crystal; space group; system; method; result
Sc3BSn; Pm-3m; cell parameters taken from Sc3BPb; GGA-PBEsol; "shear modulus (Hill average) 71.06 GPa; Young's modulus (Hill average) 166.2 GPa; elastic constant C11 199.7 GPa; elastic constant C12 25.80 GPa; elastic constant C44 62.08 GPa; Poisson's ratio (Hill average) 0.169"
In2Ca; Fd-3m; -; GGA-PBEsol; volume 26 Å³/atom
HfTa4C5; Immm; -0.5% uniaxial strain along [001]; r²SCAN; "longest distance from C to its first shell of neighbours 2.271 Å; mean transverse strain 0.116 %"
Ta2W2GeSi7; Imm2; -; GGA-PBE; density of states within about 0.4 eV of the Fermi level 0.263 states/eV per atom